Calculated properties

compound, symmetry, system, theory, remark, result
Nb(CH3O)2(ads) → Nb(CH3O)(ads) + CH3O(ads) on NbSi2(10-12) with Si termination, -, -, harmonic transition-state theory on RPBE//rev-vdW-DF2, the saddle has no imaginary mode on a rigid slab, "log10 k_fwd (s⁻¹) at 200 °C 12.7; log10 k_fwd (s⁻¹) at 300 °C 12.7; log10 k_fwd (s⁻¹) at 400 °C 12.7; log10 of the site-normalized backward rate constant in s⁻¹ at unit coverages, 300 °C 9.7"
monoclinic ZrO2, P21/c, "S on O's site, in its lowest form at each charge", HSE, not checked against measurements, lowest eigenvalue of the elastic dipole tensor in charge state 0 (positive for lattice expansion) -3.8 eV; intermediate eigenvalue of the elastic dipole tensor in charge state 0 (positive for lattice expansion) 6.9 eV; maximum eigenvalue of the elastic dipole tensor Pij for q = 0 (positive = expansive) 22.8 eV
clean p(2×2)-reconstructed Si(100) surface with asymmetric dimers, -, "reaction Si2H6 → SiH3* + SiH3*, 1.18 nm² cell, gas at 10 Pa", transition-state theory on r2SCAN+rVV10, "this method missed its lab check on sticking probabilities; a lower path may exist; an approximate top, which may be no true saddle", "log10 of net reaction events per site per second at 150 °C, disregarding competing reactions 0.4; log10 of net reaction events per site per second at 250 °C, disregarding competing reactions 0.6; log10 of net reaction events per site per second at 350 °C, disregarding competing reactions 0.7; log10 of net reaction events per site per second at 450 °C, disregarding competing reactions 0.8"
neutral Ge atom interacting with a neutral Zr atom in vacuum, -, "lowest electronic state found, relative to the separate atoms", scalar-relativistic r2SCAN, not checked against measurements; r2SCAN's free Zr atom has a configuration that isn't the lowest in CCSD(T), energy relative to the separated atoms at R = 1.6 Å 10.17 eV; energy relative to the separated atoms at R = 1.8 Å 2.448 eV; energy relative to the separated atoms at R = 2 Å -0.931 eV; energy relative to the separated atoms at R = 2.2 Å -2.118 eV
2H-tungsten diselenide, -, "nickel incorporated on the tungsten sublattice, in the growth that favours it most, with chemical potentials relative to the elements of -0.5 eV for Ni and -1.26 eV for W", r2SCAN+rVV10 with HSE06 band edges, not checked against measurements, defect formation enthalpy with the Fermi energy at midgap 2.66 eV
the Σ9 (771)/(-5-57)[1-10] asymmetric tilt grain boundary in rock-salt TiN, -, -, RPBE, not checked against measurements; a lower structure may exist, EGB 2.174 J m⁻²
"one Hf atom in Cu(111) (substitutional site, top surface layer)", -, -, r2SCAN+rVV10 on rescaled rev-vdW-DF2 geometries, the same calculation in rev-vdW-DF2 missed its lab check on pure metals, Hf-for-Cu substitution energy vs. solid hafnium and copper 0.27 eV; segregation energy relative to the equivalent site 4.1 Å below the surface (negative if this site is favored) -0.18 eV
fluorine–oxygen-vacancy complex in the vicinity of the Si(001)–Al2O3 interface, -, "0.2 Å into the amorphous Al2O3 from interface 1, the upper (001) face of Si against Al2O3", HISS, one site in one model; shallow levels aren't counted, "preferred charge state for a Fermi level at the Si valence-band edge 1 e; q(EF = EC), Si -1 e"
the second transition state in the aqueous cleavage of the Si-N bond of Si(OH)3-NH2 (a cluster model of silicon nitride) by H3PO4, -, "1 further explicit water, etchant at 1 mol/L, associative path; at this point: Si-N breaks and H transfer", ωB97M-V/SMD//B3LYP-D4, -, Wiberg bond index of the Si–N bond to the leaving group 0.06; IAO atomic charge at the Si centre 1.95 e; IAO charge on the leaving N -0.87 e
hydroxylated m-HfO2(-111) with terminal and bridging OH coverages of 2.3 and 2.3 nm⁻², -, "Cl atom (in Cl3Zr; bonded to Zr, and to Hf of the surface; one of 2 alike) of reacted ZrCl4 (split into Cl3Zr (on Hf and O) and Cl (on Hf)), coverage 0.76 per nm²", PBEsol ΔSCF on r2SCAN+rVV10 geometries, not checked against measurements; other products may be lower, "EB(Cl 2p3/2) − EB(Cl 2p3/2, Cl bonded to Zr in ZrCl4 gas) -2.22 eV"
non-crystalline In–Ga–Zn oxide with [In]:[Ga]:[Zn] = 2:1:1, -, "O atom (bonded to 3 In and 1 Ga at 1.97 to 2.29 Å), defect-free, quenched sample 6", HSE06 on r2SCAN geometries, such values missed their lab check; a learned potential made the glass, ¹⁷O quadrupolar coupling constant C_Q -1.46 MHz
cubic diamond (carbon), -, "nitrogen interstitial, charge -1, no free-carrier scattering, 1e20 defects/cm³", PBEsol (partly with r2SCAN force constants) + T-matrix and Boltzmann transport, "the same calculation in r2SCAN missed its lab check on dopants that give free carriers; from a small supercell, whose images affect the defect strongly", "thermal conductivity (lattice part, 200 K) 1950 W/m·K; thermal conductivity (lattice part, 400 K) 657 W/m·K; thermal conductivity (lattice part, 600 K) 500 W/m·K"
pentamolybdenum trisilicide, I4/mcm, "silicon interstitial, Si-Si dumbbell on Si's site, oriented about ⟨001⟩", PBEsol + dilute-defect thermodynamics, not checked against measurements, apparent activation energy of defect formation at 300 °C in the perfectly stoichiometric compound 4.74 eV; effective formation energy at 300 °C with 0.2 at.% excess Mo 5.57 eV; effective formation energy at 300 °C with 0.2 at.% excess Si 3.88 eV
"tellurium-doped Hf0.5Zr0.5O2, orthorhombic, space group Pbcn (No. 60), 6.25% cation-site doping", -, "stress-free, one quasi-random Hf15Zr15Te2O64 cell", GGA-PBEsol, not checked against measurements, energy relative to the polar orthorhombic Pca2_1 phase 88.0 meV per formula unit
wurtzite AlN with Zn on 12.5% of the cation sites and Hf on 12.5% of the cation sites, -, "stress-free, one quasi-random Al36Zn6Hf6N48 cell", r²SCAN, the same calculation in r2SCAN+rVV10 missed its lab check, "ε∞,⊥ 4.81; ε∞ parallel to c 5.08"
interstitial N2 molecule in a-InGaO with In:Ga = 1:1, -, "at a site beside a void where it rests at charge 0 as an N2 molecule, with N bonded to no metal, and N bonded to no metal, Fermi level at the conduction band minimum, against N2 gas", r²SCAN, a learned potential made the glass; not checked against measurements; without dispersion; one site in one model, energy of formation for charge state 0 1.04 eV
an isolated pair of neutral Nb and La atoms, -, lowest electronic state found, scalar-relativistic r2SCAN, -, energy difference ΔE between the second-lowest and lowest electronic configurations found at a separation of 0.35 Å 0.27 eV; energy difference ΔE between the second-lowest and lowest electronic configurations found at a separation of 0.45 Å 0.01 eV; energy difference ΔE between the second-lowest and lowest electronic configurations found at a separation of 0.6 Å 0.02 eV; energy difference ΔE between the second-lowest and lowest electronic configurations found at a separation of 0.7 Å 0.83 eV; energy difference ΔE between the second-lowest and lowest electronic configurations found at a separation of 1.2 Å 0.14 eV; energy difference ΔE between the second-lowest and lowest electronic configurations found at a separation of 1.3 Å 0.01 eV
"anion dissociation (MoSCl4⁻ → MoCl4⁻ + S, gas phase)", -, -, ωB97M-V//ωB97X-D3(BJ), "not checked against measurements; unsure, as CCSD(T) disagrees", 0 K dissociation energy 3.80 eV
"GaN(0001), with H on three in four of the top Ga atoms", -, surface N atom (bonded to 4 Ga; 0.8 Å below the surface's top heavy atom; N-Ga 1.88 to 1.99 Å; one of 9 alike), HSE06 ΔSCF on r2SCAN+rVV10 geometries, "its lab check passed, but had no case like this; the slab has an unscreened polarization field", N 1s photoelectron peak position on a vacuum-referenced binding-energy scale calibrated with one experimental line 402.91 eV
amorphous In-Ga-Zn oxide (In:Ga:Zn = 3:2:1), -, "H atom (of a hydroxyl; nearest O at 1.008 and 1.65 Å; its O has Ga at 1.89 Å (which has 3 O), In at 2.13 Å (6 O)) at an O vacancy holding two H (charge +2; as one H on metal and a hydroxyl; the missing O was bonded to 2 In, 1 Ga and 1 Zn; nearest metals Ga at 1.9 Å, Zn at 2.4 Å, In at 2.7 Å, In at 3.0 Å and In at 3.7 Å)", LAK on r2SCAN geometries, "such values missed their lab check, which had only other elements; a learned potential made the glass", ²H C_Q 0.174 MHz; electric field gradient asymmetry parameter 0.10
low-density amorphous InGaZnO4 (mass density 5.53 g/cm³) containing an H_i defect, -, "168-atom sample no. 2, Fermi level at the conduction band minimum, against ½H2", HSE06 (relaxed in HSE06), a learned potential made the glass; not checked against measurements, "formation energy at the most stable site in charge state +1 -0.98 eV; defect formation energy at the lowest-energy site (q = -1, only the hydride counted for q = -1) 0.72 eV"
alpha-antimony(III) telluride, -, "yttrium incorporated on the antimony sublattice, in the growth that favours it most, with chemical potentials relative to the elements of -3.89 eV for Y and 0 eV for Sb", r2SCAN+rVV10 with HSE06 band edges, an unsure finite-size correction; not checked against measurements, defect formation energy of the 0 charge state for EF at the valence band edge 0.26 eV; defect formation enthalpy with the Fermi energy at midgap 0.26 eV
GeH4 + clean bixbyite Y2O3(111) system, -, "coverage 0.52 per nm², intact", r2SCAN+rVV10, -, net charge of the adsorbed species by Bader partitioning 0.00 e; shift in the local vacuum level above the surface upon adsorption -0.20 eV
the gas-phase reaction SnMe3(SiH3) → SnMe2(SiH3) + Me, -, -, PBE0-D3(BJ), -, "bond dissociation enthalpy, ΔH_298 276.2 kJ mol⁻¹; ΔrS(298 K, 1 bar) 165 J/(mol K)"